Simulation summary

Formula & Symmetry & Theory & Mean bond length between the Ba site and its 6 nearest neighbours [Å] \\
\hline
BaHfLa$_{2}$O$_{6}$ & P2$_{1}$/c & LDA & 2.626 \\